Computed values

| Crystal | Symmetry | Theory | V/N [Å3/atom] |
|---|---|---|---|
| trigonal NaAgPuBr6 | P-31c, No. 163 | r2SCAN+rVV10 | 30.2 |